Compound & Symmetry & System & Theory & Remark & Surface energy [J/m2] \\
\hline
AuIn$_{2}$Sb$_{2}$(001) surface & P2/c & film 5.7 angstroms in thickness & PBE+D3(BJ) & doubtful: it includes the strain energy of another functional's geometry & 0.58 \\
BaFeCoAs$_{2}$(100) surface & I-4m2 & film 5.9 angstroms in thickness & MACE-MPA-0 (machine-learned potential) & - & 1.00 \\